Simulation summary

- Ga2InAsSb2 (space group I-4m2), +1.5% shear strain between [001] and [110]: PBEsol density of states within about 0.2 eV of the Fermi level 0.386 states/eV per atom, shear stress 0.357 GPa
- Hf₂ZrTiSi₄ (space group Pm): r²SCAN+SOC density of states within about 0.2 eV of the Fermi level 0.228 states/eV per atom
- Sn₂AsBr (space group Amm2), under 0.5 GPa: r²SCAN+rVV10 (remark: doubtful) density of states within about 0.2 eV of the Fermi level 0.096 states/eV per atom
- TaPt₂Se₄Te₂ (space group C2/m), constrained to the VPt₂Se₄Te₂ lattice: PBEsol density of states within about 0.2 eV of the Fermi level 0.684 states/eV per atom
- CoNi2Si6 (space group Immm), -1.5% biaxial strain in the (001) plane: PBE density of states within about 0.2 eV of the Fermi level 0.140 states/eV per atom
- MoSb₂ (space group Pnnm): LDA density of states within about 0.2 eV of the Fermi level 0.778 states/eV per atom
- TiTaNb₂N₄ (space group P3m1): PBEsol density of states within about 0.2 eV of the Fermi level 0.263 states/eV per atom
- HfSi₂ (space group P6/mmm): PBEsol density of states within about 0.2 eV of the Fermi level 0.527 states/eV per atom, mean Fermi velocity 7.416 10⁵ m/s, energy relative to the Cmcm structure 420.6 meV/atom